Computed values

Cl-covered Ge(001)-2×1, reaction SiH3(g) + Cl* → SiH3Cl(g) (abstraction by a radical) at a surface Ge atom, 2.56 nm² cell / r2SCAN+rVV10 / ZPE contribution to the overall reaction energy, with reactants and products both at infinite separation: 0.10 eV
amorphous SiO₂ film surface with an areal OH density of 4.1/nm², reaction O-H* + Ru(EtCp)2 → O-Ru(EtCp)* + EtCpH (Ru(EtCp)2 = bis(ethylcyclopentadienyl)ruthenium) at a full inhibitor layer of 2,2,6,6-tetramethyl-3,5-heptanedione (enol) (bound by Hthd + OH* → C11H19O2* + H2O; 1.4 per nm²), less one molecule per cell,, 1.45 nm² cell, gas at 10 Pa / transition-state theory on r2SCAN+rVV10 (remark: not checked against measurements; one patch of a glass that a learned potential made; the slab has a lower form; with estimated vibrations) / lg(k_des/s⁻¹) for gaseous product desorption, T = 250 °C: -4.4 / log10 of the gross forward rate per site in s⁻¹ at 250 °C, not corrected for the reverse reaction: -7.0